Compound; Space group; System; Theory; Formation energy [eV]
MgSc2TaN4; P2/m; neutral N vacancy (next to 2 Mg, 3 Sc and 1 Ta), 32-atom cell, from the pure elements; r2SCAN meta-GGA; 4.1